Computed values

wurtzite Ga0.75Sc0.25N with Y on 4.17% of the cation sites, stress-free, one quasi-random Ga34Sc12Y2N48 cell
functional: r2SCAN+rVV10
remark: this method missed its lab check
high-frequency dielectric constant perpendicular to the c axis: 5.76
high-frequency relative permittivity ε∞ along c: 5.88

Zn/Si co-substituted wurtzite AlN with cation-site fractions of 8.33% Zn and 8.33% Si, (0001)-oriented film at -2% biaxial strain, single Al40Zn4Si4N48 special quasirandom structure
functional: r2SCAN+rVV10
remark: this method missed its lab check
high-frequency dielectric constant perpendicular to the c axis: 4.28
high-frequency relative permittivity ε∞ along c: 4.55

wurtzite AlN with zirconium substituted on 6.25% of cation sites and a compensating cation-vacancy concentration of 2.08% of cation sites, (0001)-oriented film at -2% biaxial strain, single Al44Zr3N48 special quasirandom structure
functional: r2SCAN+rVV10
remark: this method missed its lab check
high-frequency dielectric constant perpendicular to the c axis: 4.42
high-frequency relative permittivity ε∞ along c: 4.67

Zn/Ti co-substituted wurtzite AlN with cation-site fractions of 16.7% Zn and 16.7% Ti, (0001)-oriented film at +2% biaxial strain, single Al32Zn8Ti8N48 special quasirandom structure
functional: GGA-PBEsol
remark: the same calculation in r2SCAN+rVV10 missed its lab check
high-frequency dielectric constant perpendicular to the c axis: 5.84
high-frequency relative permittivity ε∞ along c: 6.26

wurtzite GaN with Nd on 8.33% of the cation sites, stress-free, one quasi-random Ga44Nd4N48 cell
functional: DFT-LDA
remark: the same calculation in r2SCAN+rVV10 missed its lab check
high-frequency dielectric constant perpendicular to the c axis: 6.09
high-frequency relative permittivity ε∞ along c: 6.23

Mg/Hf co-substituted wurtzite AlN with cation-site fractions of 4.17% Mg and 4.17% Hf, fully relaxed, single Al44Mg2Hf2N48 SQS
functional: HSE
remark: the same calculation in r2SCAN+rVV10 missed its lab check
high-frequency dielectric constant perpendicular to the c axis: 4.24
high-frequency relative permittivity ε∞ along c: 4.45

Ca/Ti co-substituted wurtzite AlN with cation-site fractions of 8.33% Ca and 8.33% Ti, (0001)-oriented film at 0% biaxial strain, single Al40Ca4Ti4N48 special quasirandom structure
functional: r²SCAN
remark: the same calculation in r2SCAN+rVV10 missed its lab check
high-frequency dielectric constant perpendicular to the c axis: 4.70
high-frequency relative permittivity ε∞ along c: 4.97

hexagonal wurtzite Al0.67Sc0.33N with a cation-site Hf fraction of 4.17% and an anion-site C fraction of 4.17%, fully relaxed, single Al30Sc16Hf2C2N46 SQS
functional: r2SCAN+rVV10
remark: this method missed its lab check
high-frequency dielectric constant perpendicular to the c axis: 5.23
high-frequency relative permittivity ε∞ along c: 5.58

wurtzite GaN with 41.7% Sc on the cation sublattice, the Sc atoms occupying only every other basal plane, fully relaxed Ga28Sc20N48 supercell
functional: HSE
remark: the same calculation in r2SCAN+rVV10 missed its lab check
high-frequency dielectric constant perpendicular to the c axis: 5.55
high-frequency relative permittivity ε∞ along c: 5.47

In/Gd co-substituted wurtzite AlN with cation-site fractions of 4.17% In and 4.17% Gd, fully relaxed, single Al44In2Gd2N48 SQS
functional: DFT-LDA
remark: the same calculation in r2SCAN+rVV10 missed its lab check
high-frequency dielectric constant perpendicular to the c axis: 4.75
high-frequency relative permittivity ε∞ along c: 4.94

Zn/Hf co-substituted wurtzite AlN with cation-site fractions of 8.33% Zn and 8.33% Hf, fully relaxed, single Al40Zn4Hf4N48 SQS
functional: GGA-PBEsol
remark: the same calculation in r2SCAN+rVV10 missed its lab check
high-frequency dielectric constant perpendicular to the c axis: 5.02
high-frequency relative permittivity ε∞ along c: 5.36

Mg/Ti co-substituted wurtzite AlN with cation-site fractions of 8.33% Mg and 8.33% Ti, (0001)-oriented film at +1% biaxial strain, single Al40Mg4Ti4N48 special quasirandom structure
functional: GGA-PBEsol
remark: the same calculation in r2SCAN+rVV10 missed its lab check
high-frequency dielectric constant perpendicular to the c axis: 5.02
high-frequency relative permittivity ε∞ along c: 5.41

wurtzite-type GaN with scandium substituted on 16.7% of the cation sites, fully relaxed, single Ga40Sc8N48 SQS
functional: r²SCAN
remark: the same calculation in r2SCAN+rVV10 missed its lab check
high-frequency dielectric constant perpendicular to the c axis: 5.58
high-frequency relative permittivity ε∞ along c: 5.73

Ca/Hf co-substituted wurtzite AlN with cation-site fractions of 8.33% Ca and 8.33% Hf, (0001)-oriented film at +1% biaxial strain, single Al40Ca4Hf4N48 special quasirandom structure
functional: DFT-LDA
remark: the same calculation in r2SCAN+rVV10 missed its lab check
high-frequency dielectric constant perpendicular to the c axis: 4.96
high-frequency relative permittivity ε∞ along c: 5.22

wurtzite Al0.75Sc0.25N with B on 8.33% of the cation sites, (0001) film at +3% biaxial strain, one quasi-random Al32Sc12B4N48 cell
functional: r²SCAN
remark: the same calculation in r2SCAN+rVV10 missed its lab check
high-frequency dielectric constant perpendicular to the c axis: 4.92
high-frequency relative permittivity ε∞ along c: 5.13

wurtzite AlN with In on 33.3% of the cation sites, stress-free, one quasi-random Al32In16N48 cell
functional: DFT-LDA
remark: the same calculation in r2SCAN+rVV10 missed its lab check
high-frequency dielectric constant perpendicular to the c axis: 5.33
high-frequency relative permittivity ε∞ along c: 5.58

wurtzite-type GaN with scandium substituted on 37.5% of the cation sites, fully relaxed, single Ga30Sc18N48 SQS
functional: r2SCAN+rVV10
remark: this method missed its lab check
high-frequency dielectric constant perpendicular to the c axis: 5.79
high-frequency relative permittivity ε∞ along c: 5.97

wurtzite-type ZnO with beryllium substituted on 16.7% of the cation sites, fully relaxed, single Zn40Be8O48 SQS
functional: r2SCAN+rVV10
remark: this method missed its lab check
high-frequency dielectric constant perpendicular to the c axis: 4.00
high-frequency relative permittivity ε∞ along c: 4.09

Mg/Si co-substituted wurtzite AlN with cation-site fractions of 16.7% Mg and 16.7% Si, fully relaxed, single Al32Mg8Si8N48 SQS
functional: r2SCAN+rVV10
remark: this method missed its lab check
high-frequency dielectric constant perpendicular to the c axis: 4.24
high-frequency relative permittivity ε∞ along c: 4.42

hexagonal wurtzite Al0.75Sc0.25N with a cation-site Ca fraction of 4.17% and an anion-site O fraction of 4.17%, fully relaxed, single Al34Sc12Ca2N46O2 SQS
functional: HSE
remark: the same calculation in r2SCAN+rVV10 missed its lab check
high-frequency dielectric constant perpendicular to the c axis: 4.58
high-frequency relative permittivity ε∞ along c: 4.76

wurtzite AlN alloyed with La at 16.7% of cation sites, with La filling contiguous (0001) planes in turn, fully relaxed Al40La8N48 supercell
functional: r2SCAN+rVV10
remark: this method missed its lab check
high-frequency dielectric constant perpendicular to the c axis: 5.55
high-frequency relative permittivity ε∞ along c: 5.16

wurtzite AlN with Mg on 6.25% of the cation sites and compensating vacancies on 2.08% of the N sites, stress-free, one quasi-random Al45Mg3N47 cell
functional: r2SCAN+rVV10
remark: this method missed its lab check
high-frequency dielectric constant perpendicular to the c axis: 4.27
high-frequency relative permittivity ε∞ along c: 4.50

wurtzite-type AlN with gadolinium substituted on 33.3% of the cation sites, (0001)-oriented film at +2% biaxial strain, single Al32Gd16N48 special quasirandom structure
functional: r²SCAN
remark: the same calculation in r2SCAN+rVV10 missed its lab check
high-frequency dielectric constant perpendicular to the c axis: 5.41
high-frequency relative permittivity ε∞ along c: 5.45

Zn/W co-substituted wurtzite AlN with cation-site fractions of 6.25% Zn and 2.08% W, fully relaxed, single Al44Zn3WN48 SQS
functional: GGA-PBEsol
remark: the same calculation in r2SCAN+rVV10 missed its lab check
high-frequency dielectric constant perpendicular to the c axis: 4.83
high-frequency relative permittivity ε∞ along c: 5.17

wurtzite AlN alloyed with Sc at 33.3% of cation sites, with Sc filling contiguous (0001) planes in turn, fully relaxed Al32Sc16N48 supercell
functional: r2SCAN+rVV10
remark: this method missed its lab check
high-frequency dielectric constant perpendicular to the c axis: 5.07
high-frequency relative permittivity ε∞ along c: 5.07

wurtzite-type AlN with lutetium substituted on 8.33% of the cation sites, (0001)-oriented film at -1% biaxial strain, single Al44Lu4N48 special quasirandom structure
functional: r2SCAN+rVV10
remark: this method missed its lab check
high-frequency dielectric constant perpendicular to the c axis: 4.40
high-frequency relative permittivity ε∞ along c: 4.60

wurtzite-type AlN with scandium substituted on 8.33% of the cation sites, (0001)-oriented film at -1% biaxial strain, single Al44Sc4N48 special quasirandom structure
functional: DFT-LDA
remark: the same calculation in r2SCAN+rVV10 missed its lab check
high-frequency dielectric constant perpendicular to the c axis: 4.66
high-frequency relative permittivity ε∞ along c: 4.91

wurtzite AlN with Zn on 8.33% of the cation sites and Hf on 8.33% of the cation sites, (0001) film at -1% biaxial strain, one quasi-random Al40Zn4Hf4N48 cell
functional: GGA-PBEsol
remark: the same calculation in r2SCAN+rVV10 missed its lab check
high-frequency dielectric constant perpendicular to the c axis: 5.01
high-frequency relative permittivity ε∞ along c: 5.36

wurtzite GaN with Ca on 16.7% of the cation sites and Hf on 16.7% of the cation sites, (0001) film at -2% biaxial strain, one quasi-random Ga32Ca8Hf8N48 cell
functional: GGA-PBEsol
remark: the same calculation in r2SCAN+rVV10 missed its lab check
high-frequency dielectric constant perpendicular to the c axis: 6.28
high-frequency relative permittivity ε∞ along c: 6.48

wurtzite Ga0.75Sc0.25N with O on 6.25% of the anion sites and compensating vacancies on 2.08% of the cation sites, stress-free, one quasi-random Ga35Sc12N45O3 cell
functional: r2SCAN+rVV10
remark: this method missed its lab check
high-frequency dielectric constant perpendicular to the c axis: 5.53
high-frequency relative permittivity ε∞ along c: 5.66

wurtzite-type AlN with indium substituted on 8.33% of the cation sites, fully relaxed, single Al44In4N48 SQS
functional: r2SCAN+rVV10
remark: this method missed its lab check
high-frequency dielectric constant perpendicular to the c axis: 4.38
high-frequency relative permittivity ε∞ along c: 4.58

wurtzite-type AlN with boron substituted on 6.25% of the cation sites, fully relaxed, single Al45B3N48 SQS
functional: HSE
remark: the same calculation in r2SCAN+rVV10 missed its lab check
high-frequency dielectric constant perpendicular to the c axis: 4.19
high-frequency relative permittivity ε∞ along c: 4.36